Within r²SCAN+rVV10, gaseous GaF2Cl is found to have a dimerisation energy (per dimer, negative if bound) of -1.84 eV.

the reaction Ti(CH3CH(CH3)O)2* → Ti(CH3CH(CH3)O)* + CH3CH(CH3)O* on Al-terminated γ-TiAl(110) was studied in optB88-vdW//rev-vdW-DF2 (remark: this method puts whole depositions too far uphill), where its reaction energy (each species adsorbed separately) equals 0.80 eV.

Within r2SCAN meta-GGA, a •N≡Ga2Al center near the Si3N4 interface with polar Al0.25Ga0.75N surfaces (0.9 Å into the Al0.25Ga0.75N from interface 2, the N face, (000-1), of Al0.25Ga0.75N against Si3N4, total charge 0, reaction: N• + H2 → N-H + H) (remark: one path at one site in one model; the released atom ends up bonded, not free; not checked against measurements) is found to have a forward barrier of 0.25 eV, a reverse barrier of 0.83 eV and a reaction energy (final less initial state) of -0.58 eV.

Within harmonic transition-state theory on rev-vdW-DF2, SiICH2CHCH2* → CH2CHCH2* + SiI* on Ni/Si-terminated NiSi(111) (remark: this method missed its lab check on barriers; the surface itself rearranges) is found to have a log10 of the forward rate constant in s⁻¹ (200 °C) of 3.9, a log10 of the forward rate constant in s⁻¹ (300 °C) of 5.6 and a log10 of the forward rate constant in s⁻¹ (400 °C) of 6.9.

Within PBEsol (partly with r²SCAN force constants) + T-matrix and Boltzmann transport, Co on C's site in C (Fd-3m) (charge +1, no free-carrier scattering, 1e20 defects/cm³) (remark: the same calculation in r2SCAN missed its lab check on dopants that give free carriers; from a small supercell, whose images affect the defect strongly) is found to have a lattice thermal conductivity at 200 K of 1030 W/(m K), a lattice thermal conductivity at 400 K of 541 W/(m K) and a lattice thermal conductivity at 600 K of 453 W/(m K).

Within RPBE//rev-vdW-DF2, the reaction CCHCHCCHC* → CCHCHC* + CHC* on Co(0001) (remark: the saddle has no imaginary mode on a rigid slab; the barrier may be too low, as DFT didn't follow the whole path) is found to have an activation barrier from the adsorbed reactant of 1.02 eV.

Sn-doped monoclinic Hf0.5Zr0.5O2 (P21/c) with 6.25% of cation sites doped and uncompensated O vacancies on 3.12% of O sites (fully relaxed, single Hf15Zr15Sn2O62 SQS) was studied in HSE06 hybrid DFT (remark: not checked against measurements), where its theoretical band gap (counting any defect levels) equals 3.86 eV.

Dimethylbis(methylcyclopentadienyl)hafnium adsorbed on a-SiO2 with a surface OH coverage of 4.1 per nm² (surface cell area 1.45 nm²) was studied in ωB97M-V//r²SCAN+rVV10 (remark: not checked against measurements; one patch of a glass that a learned potential made; the slab has a lower form), where its molecular adsorption energy (negative if bound) equals -1.11 eV.

the reaction SiHCH3* → SiCH3* + H* on Co/Si-terminated CoSi(100) was studied in rev-vdW-DF2 (remark: this method missed its lab check; the top lies below the separated reactants or products), where its activation barrier from the adsorbed reactant equals 0.19 eV.

the reaction GaCl(AsH3)(g) → GaCl(g) + AsH3(g) was studied in PBE0-D3(BJ)//ωB97X-D3(BJ) (remark: not checked against measurements), where its bond dissociation energy at 0 K equals 0.15 eV.

Within ωB97M-V//ωB97X-D3(BJ), the gas-phase reaction Mo(CO)5 + Si(OH)(NH2)3 → MoH(OSi(NH2)3)(CO)5 (second reactant: a molecular model of a silanol on nitride; surface modeled: silicon nitride) (remark: not checked against measurements; the pair has a much lower bound form, so the molecule may stay on the site instead; the product's new H bridges the metal and a ligand's carbon) is found to have a reaction enthalpy at 298 K of 18.7 kJ/mol, a Gibbs energy of reaction at 100 °C and 1 bar of 85.7 kJ/mol, a Gibbs energy of reaction at 200 °C and 1 bar of 104.6 kJ/mol, a Gibbs energy of reaction at 300 °C and 1 bar of 123.6 kJ/mol and a Gibbs energy of reaction at 400 °C and 1 bar of 142.5 kJ/mol.

Within ωB97X-D3(BJ), gaseous PdH2⁻ (doublet, anion of: palladium dihydride) is found to have a zero-point energy of 0.259 eV.